Crystal & Case & Method & Remark & E_TS relative to neutral passivated site + hole at Si₀.₇₅Ge₀.₂₅ VBM [eV] \\
\hline
a Ge dangling bond (backed by two Si and one Ge) near the interface of SiO2 on relaxed Si0.75Ge0.25(001) & 0.9 Å into the Si0.75Ge0.25 from interface 1, total charge +1, reaction: Ge-H → bare Ge + H in a nearby bond & HSE & one path at one site in one model; this method missed its lab check & 2.42 \\